Computed values

Q: What does GGA-PBEsol give for diffusion of the pair of substitutional Ni and a vacancy on Si sites along the (114)[1-10] symmetric tilt grain boundary in C11b MoSi2 (remark: not checked against measurements; may be too low, as the bulk's cell is small)?
A: The ΔE_seg (reference: same defect in bulk MoSi2, negative = segregation favored) is -5.33 eV.